DFT results

Compound & System & Theory & Remark & Interatomic distance from the attacked Si center to the leaving-group O [Å] & Interatomic distance from the attacked Si center to the S of the reacting molecule [Å] & Distance between the attacking molecule's sulfur and the transferring hydrogen [Å] & Distance between the leaving O and the transferred H [Å] \\
\hline
hydrogen-free a-SiOC containing 9 at.% carbon (Si42C10O64 cell) & reaction Si-O + H2S → Si-SH + H-O of one molecule with one Si-O bond, in the final state after cleaving one typical 1.66 Å bond of a 129° Si–O–Si bridge, attacked Si center with 3 O and 1 C ligands, leaving O linked to 2 Si & r2SCAN+rVV10 & the glass is a bond-switching model; other bonds change too & 4.33 & 2.12 & 3.47 & 0.97 \\